1. ZnGePAs (space group R3m), (11-20) surface plane, 5.9 Å film: PBEsol nearest-neighbor distance averaged over all atoms 2.320 Å, distance between the top and bottom atomic planes of the slab 4.408 Å, min. internuclear distance 2.240 Å
2. FeCl2 (space group P4_2/mnm), (100) surface plane, 14.8 Å film: PBE (remark: not the ground state) nearest-neighbor distance averaged over all atoms 2.418 Å, distance between the top and bottom atomic planes of the slab 14.40 Å, min. internuclear distance 2.365 Å
3. IrMn3 (space group P6_3/mmc), (0001) surface plane, 8.0 Å film: PBEsol (remark: doubtful) nearest-neighbor distance averaged over all atoms 2.352 Å, distance between the top and bottom atomic planes of the slab 5.985 Å, min. internuclear distance 2.308 Å
4. BiLiMg (space group F-43m), (110) surface plane, 11.4 Å film: PBEsol nearest-neighbor distance averaged over all atoms 2.789 Å, distance between the top and bottom atomic planes of the slab 11.16 Å, min. internuclear distance 2.740 Å
5. Pd (space group Fm-3m), (001) surface, 7.8 Å film: PBEsol nearest-neighbor distance averaged over all atoms 2.722 Å, distance between the top and bottom atomic planes of the slab 5.739 Å, min. internuclear distance 2.722 Å
6. NiFe4 (space group C2/m), (100) surface plane, 11.5 Å film: PBEsol nearest-neighbor distance averaged over all atoms 2.380 Å, distance between the top and bottom atomic planes of the slab 10.22 Å, min. internuclear distance 2.338 Å
7. scheelite-type MoCaO4, (001) surface plane, 11.3 Å film: PBEsol nearest-neighbor distance averaged over all atoms 1.875 Å, distance between the top and bottom atomic planes of the slab 10.33 Å, min. internuclear distance 1.751 Å
8. AlGa2PAs2 (space group P3m1), (11-20) surface plane, 10.0 Å film: PBE nearest-neighbor distance averaged over all atoms 2.414 Å, distance between the top and bottom atomic planes of the slab 8.594 Å, min. internuclear distance 2.335 Å